optB88-vdW//rev-vdW-DF2 gives SiF$_{2}$I$_{2}$* → SiF$_{2}$I* + I* on Si/Ti-terminated Ti$_{5}$Si$_{3}$(0001) (remark: the same calculation in rev-vdW-DF2 missed its lab check; the program warned about an electronic state; it probably has a faster way to split) an apparent activation barrier, referenced to the gas-phase reactant of -2.56 eV. rev-vdW-DF2 predicts that the decomposition of adsorbed Al(CH$_{3}$)$_{2}$Cl to adsorbed Al(CH$_{3}$)Cl and CH$_{3}$ over Al/Ni-terminated NiAl(110) with 22.4 preadsorbed nickel atoms per square nanometer (0.94 nm² cell) (remark: this method missed its lab check on clean surfaces' barriers; the surface itself rearranges) has an apparent activation barrier, referenced to the gas-phase reactant of -2.22 eV and a transition-state energy relative to that on the clean surface, both referenced to the gas phase of -1.34 eV.